Formula & Space group & System & Theory & Result \\
\hline
Hg$_2$Mg$_2$Te$_5$Zn & R3m & R3m configuration, 0% heteroatomic pairs & DFT (PBEsol) & relative energy taking the R3m atomic ordering with 25% unlike-species pairs as zero 0.835 meV/atom \\
ScHfCoNi & F-43m & +3.38% shear strain between [001] and [110] & DFT (r2SCAN) & average nearest-neighbour interatomic distance 2.669 angstrom; minimum first-shell coordination distance d$_{min}$ of Sc 2.668 angstrom; d$_{max}$ from Sc to its first coordination shell 2.758 angstrom \\
InSbTe$_3$ & Cmc2$_1$ & - & rev-vdW-DF2 & atomic volume 32.6 Å³ per atom \\
Hf$_3$N$_6$W & Cmc2$_1$ & - & hybrid DFT (HSE06) & calculated E$_g$ 2.66 eV \\